{"compound": "ordered Hf₀.₅Zr₀.₅O₂", "space_group": "Pc", "system": "complex of Sc incorporated on the Hf sublattice and Sr incorporated on the Hf sublattice, polar orthorhombic phase, Hf and Zr in alternate (001) planes, charge 0, spin 1/2, about C1 symmetry, nucleus: Hf with 7 O at 2.02 to 2.24 Å, 2.1 Å from the atom with the most spin", "method": "HSE06", "remark": "a lower, rearranged state exists", "net spin within the atom's Voronoi cell [electrons]": -0.013, "site-projected net spin of s character (PAW sphere) [electrons]": -0.001, "p contribution to the site's PAW-sphere spin magnetisation [electrons]": -0.001, "Nd↑ − Nd↓ in the atom's PAW sphere [electrons]": -0.013}